Task: estimate the rev-vdW-DF2 result for CHOH* on C6H6-precovered Mo(321), 1.2 C6H6 nm⁻² (1.67 nm² cell).
Answer: sum of net atomic Bader charges over the adsorbate -0.70 e, adsorption-induced work function shift Δφ 0.08 eV and ω_max of the adsorbate (harmonic) 3325 1/cm

Task: estimate the PBE0-D3(BJ)//ωB97X-D3(BJ) result for the gas-phase abstraction by NH2 from the iridium dicarbonyl Ir(EtCp)(CO)2, yielding Ir(cyclo[C(CHCH3)CHCHCHCH])(CO)2 and NH3 (remark: the same calculation in ωB97M-V missed its lab check on transition metals' reaction enthalpies).
Answer: ΔrH(298 K) -81.4 kJ/mol

Task: estimate the binary-encounter-Bethe (BEB) theory on Hartree-Fock orbitals with an ωB97M-V threshold result for gaseous VCp2 (name: bis(cyclopentadienyl)vanadium) (remark: not checked against measurements).
Answer: total electron-impact ionization cross section at 8 eV 0.159 Å², total electron-impact ionization cross section at 10 eV 1.14 Å², total electron-impact ionization cross section at 12 eV 2.80 Å² and total electron-impact ionization cross section at 15 eV 5.20 Å²

Task: estimate the DFT-PBEsol result for the band of the O-H stretch of OH bonded to two Zn (one mode per cell) at the reacting site before the step O-H* + Si(OEt)4 → O-Si(OEt)3* + EtOH on amorphous InGaZnO4 surface model (OH coverage = 6.9 nm⁻²) (1.2 nm² cell) (remark: not checked against measurements; one small patch, and a learned potential made the glass).
Answer: out-of-plane IR intensity per cell 14 km/mol

Task: estimate the LAK ΔSCF on r2SCAN geometries result for a Ga atom (with a share of the trapped electrons; neighbours O at 1.85, 1.89 and 2.00 Å; nearest metal Ga at 2.56 Å; 1.57 Å from the defect) at an O vacancy (charge 0; the missing O was bonded to 1 In, 2 Ga and 1 Zn; nearest metals Ga at 1.6 Å, Ga at 1.6 Å, In at 2.2 Å, Zn at 2.4 Å and In at 3.7 Å) in amorphous mixed oxide of indium, gallium and zinc in the atomic proportions 2:1:1 (remark: not checked against measurements; a learned potential made the glass).
Answer: ΔBE(Ga 2p) relative to the Ga mean in the defect-free film 0.06 eV

Q: What does DFT-r2SCAN give for rock salt-type ZnO:Ca (16.7% of cations) (stress-free, one quasi-random Zn40Ca8O48 cell) (remark: the same calculation in r2SCAN+rVV10 missed its lab check)?
A: The energy relative to the wurtzite phase is 132.3 meV per formula unit.

Task: estimate the rev-vdW-DF2 result for the reaction HI* → H* + I* on Ru(0001) precovered with 3.1 Me-amd per nm² (1.59 nm² cell, Me-amd: N,N'-dimethylacetamidinate) (remark: the saddle is mainly another motion than the bond's breaking).
Answer: TS I···H distance (bond cleavage) 1.77 Å, TS imaginary mode frequency with a frozen slab (absolute value) 621 1/cm, net Bader charge of the adsorbate at the transition state -0.02 e and change in forward activation energy on including zero-point energy -0.05 eV

Q: What does PBEsol ΔSCF on r2SCAN geometries give for the Si_Al-C_Al associate in alpha-Al2O3 [#167] (charge 0, atom: Al with 6 O at 1.86 to 2.19 Å and 1 C at 2.10 Å, 2.1 Å from the defect) (remark: such values missed their lab check, which had only other elements)?
A: The binding-energy shift of the Al 2p photoemission peak from its position in the defect-free material is -0.19 eV.

Q: What does rev-vdW-DF2 give for solid V(C11H21Si2)2 (C11H21Si2 has SMILES C[Si](C)(C)c1cc[c-]([Si](C)(C)C)c1) (molecular crystal, space group C2/c, 2 formula units per primitive cell)?
A: The mass density is 1.140 g/cm^3, the length of the crystallographic unique axis is 17.624 Å and the frequency of the lowest optical mode at the Γ point is 19 1/cm.

Task: estimate the r2SCAN+rVV10 result for wurtzite Al0.67Sc0.33N alloyed with Ca and Si at 8.33% and 8.33% of the cation sites, respectively (stress-free, one quasi-random Al24Sc16Si4Ca4N48 cell, lowest unconstrained path found for polarization reversal in 48 formula units) (remark: not checked against measurements).
Answer: transition-state energy for polarization switching, relative to the initial polar state 59.4 meV per formula unit

Task: estimate the HSE06 on r2SCAN geometries result for a Ga atom (bonded to 4 O; 3.30 Å from the defect) at interstitial H (charge +1; as a hydroxyl; nearest metals Zn at 2.4 Å, Ga at 2.5 Å, Ga at 2.5 Å, In at 2.7 Å and In at 2.8 Å) in amorphous mixed oxide of indium, gallium and zinc in the atomic proportions 1:4:1 (remark: such values missed their lab check; a learned potential made the glass).
Answer: ⁷¹Ga quadrupole coupling C_Q (eQV_zz/h) -13.0 MHz

Task: estimate the DFT-HSE06 result for Cd_Al in AlN (charge +1, spin 1, about C1 symmetry, nucleus: N with 3 Al at 1.85 to 1.90 Å and 1 Cd at 2.11 Å, 3.47 Å from the atom with the most spin).
Answer: p-orbital spin population in the atom's PAW sphere 0.212 electrons

Task: estimate the HSE06 on r2SCAN geometries result for an O atom (bonded to 2 Ga and 1 Zn; 2.85 Å from the defect) at an O vacancy holding one H (charge +1; as H on metal; the missing O was bonded to 1 Ga and 3 Zn; nearest metals Ga at 1.9 Å, Zn at 2.1 Å, Zn at 2.7 Å, Ga at 2.8 Å and Zn at 3.1 Å) in a-Ga-Zn-O (cation ratio Ga:Zn = 1:1) (remark: such values missed their lab check; a learned potential made the glass).
Answer: NQCC C_Q for ¹⁷O 5.69 MHz

Q: What does r2SCAN on r2SCAN+rVV10 geometries give for 2H-WSe2 (space group P63/mmc) with Sb replacing 1% of the Se atoms (3.2×10²⁰ cm⁻³) (bulk layered crystal, periodic array of neutral dopants, at the undoped r2SCAN+rVV10 lattice, no spin-orbit coupling) (remark: not checked against measurements; the sampled k-points may miss some valleys)?
A: The valence band maximum relative to the Fermi level in the undoped crystal with the same hole density and a uniform neutralising background is 0.199 eV.

Task: estimate the CCSD(T)//ωB97X-D3(BJ) result for Pt(CH3)2(CO)2 + Si2H6 → Pt(SiH3)2(CH3)2(CO)2 (gas phase, oxidative addition) (remark: the same calculation in ωB97M-V missed its lab check on transition metals' reaction enthalpies).
Answer: ΔrH(298 K) -24.4 kJ/mol

Task: estimate the ωB97X-D3(BJ) result for the first-order saddle point on the gas-phase protolysis pathway from Ir(OH)3F3 + H2O to Ir(OH)4F2 + HF (quartet path).
Answer: length of the breaking Ir–F bond 2.63 Å, Mayer bond order (MBO) of the Ir–F bond being broken 0.17, length of the breaking H–O bond 1.46 Å, Mayer bond order (MBO) of the H–O bond being broken 0.21, length of the developing iridium–oxygen bond 2.63 Å and Mayer bond index for the forming Ir-O bond 0.19

Task: estimate the PBE0-D3(BJ)//ωB97X-D3(BJ) result for the gas-phase protolysis Pt(CH3)3Cp + PH3 → Pt(CH3)2(PH2)Cp + CH4 (remark: the same calculation in ωB97M-V missed its lab check on activation energies).
Answer: ΔH‡(298 K) relative to separated reactants on the singlet surface 145.5 kJ/mol

Task: estimate the transition-state theory on r2SCAN+rVV10 result for the reaction H2 → H* + H* (dissociative adsorption) on bare Ge(100), with buckled dimers (p(2×2)) (1.28 nm² cell) (remark: this method missed its lab check on barriers).
Answer: base-10 logarithm of the per-site rate (s⁻¹, per free site) of barrier crossing from the gas at 1 Torr and 100 °C -2.8, base-10 logarithm of the per-site rate (s⁻¹, per free site) of barrier crossing from the gas at 1 Torr and 200 °C -1.5, base-10 logarithm of the per-site rate (s⁻¹, per free site) of barrier crossing from the gas at 1 Torr and 300 °C -0.6 and base-10 logarithm of the per-site rate (s⁻¹, per free site) of barrier crossing from the gas at 1 Torr and 400 °C 0.0

Task: estimate the DFT-r2SCAN result for Sc on Hf's site next to interstitial Cu in monoclinic HfO2 [P21/c] (charge 0) (remark: such values missed their lab check).
Answer: initial-state ΔEB(O 1s) w.r.t. perfect crystal (avg. of 2 atoms at r = 1.8 Å from defect center, lower-valued of 2 site types at this r) -0.03 eV, O 1s BE shift vs. defect-free bulk in the initial-state approximation (single atom 1.8 Å from the defect centre, higher-valued of 2 environments at this distance) 0.23 eV, initial-state O 1s core-level shift ΔEB with respect to the perfect crystal for the atom at 2.3 Å from the defect centre -0.28 eV, initial-state ΔEB(O 1s) w.r.t. perfect crystal (avg. of 2 atoms at r = 2.9 Å from defect center, lower-valued of 2 site types at this r) -0.07 eV, O 1s BE shift vs. defect-free bulk in the initial-state approximation (single atom 2.9 Å from the defect centre, higher-valued of 2 environments at this distance) 0.53 eV and initial-state O 1s core-level shift ΔEB with respect to the perfect crystal for the atom at 3.0 Å from the defect centre 0.53 eV

Task: estimate the B3LYP-D4/C-PCM with no outer waters result for [Cu(NH2OH)3]⁺ dissolved in water (trigonal planar, singlet, ligand bound by 3 amine N, protonated at O on N ×3; ligand, in any protonation state: hydroxylamine).
Answer: shortest Cu–amine N bond distance 2.000 Å and longest bond length from Cu to the ligand's amine N 2.075 Å

Q: What does LDA on r2SCAN+rVV10 geometries give for a shorted capacitor of polar (Pca21) HfO2 (001) between Mo(110) electrodes (8 cation planes thick, bcc Mo strained to fit the film, abrupt single-domain model, polarization counted from cubic fluorite, with 1 O removed for each outermost cation at its top interface, at the bottom electrode) (remark: the same calculation in r2SCAN+rVV10 missed its lab check; includes any change in the interface's bonding)?
A: The n-type Schottky barrier for P away from the electrode relative to P toward it is -0.63 eV.

Task: estimate the PBEsol on HSE06+D3(BJ) geometries result for an S vacancy (charge 0; 1.5 Å into the monolayer MoS2 from the interface; nearest its centre are Mo at 2.3 Å, Mo at 2.4 Å and Mo at 2.5 Å) in a stack of amorphous HfO2/monolayer MoS2 stack (remark: atoms' shifts narrowly missed their lab check; one small model of the interface).
Answer: initial-state shift in the 3d binding energy of one molybdenum atom caused by the defect centered 2.3 Å away -0.04 eV, initial-state shift in the 3d binding energy of one molybdenum atom caused by the defect centered 2.4 Å away -0.06 eV, initial-state shift in the 3d binding energy of one molybdenum atom caused by the defect centered 2.5 Å away -0.06 eV, defect-induced S 2p XPS binding energy shift in the initial-state approximation, averaged over 2 atoms located 3.0 Å from the center of the defect 0.01 eV, defect-induced S 2p XPS binding energy shift in the initial-state approximation, averaged over 2 atoms located 3.1 Å from the center of the defect -0.01 eV and initial-state S 2p BE shift due to the defect for the atom with the lower of 2 distinct values 3.2 Å from its center -0.13 eV

Q: What does r2SCAN+rVV10 give for the etch step (*N)2(*NH)Si(SH) + HF(g) + H2O(g) → (*N)2(*NH)SiF + H2O(g) + H2S(g) (HF replacing SH, with H2O as the proton's relay) on NH2/NH-terminated β-Si3N4(0001) (6.0 NH2/nm², 6.0 NH/nm²) (1.50 nm² cell) (remark: not checked against measurements)?
A: The total adsorption energy of the two co-adsorbed reactants (negative for exothermic adsorption) is -1.48 eV.

Q: What does harmonic transition-state theory on rev-vdW-DF2 give for the elementary step *CH3N → *CH2N + *H over Sc/Si-terminated ScSi(010) (lattice parameters ordered c < a < b) (remark: this method missed its lab check on barriers)?
A: The log10 of the forward rate constant in s⁻¹ at 200 °C is 7.3, the log10 of the forward rate constant in s⁻¹ at 300 °C is 8.3, the log10 of the forward rate constant in s⁻¹ at 400 °C is 9.0 and the log₁₀(k_−1/s⁻¹), reverse step, per site with θ = 1 for each reacting adsorbate, T = 300 °C is 6.6.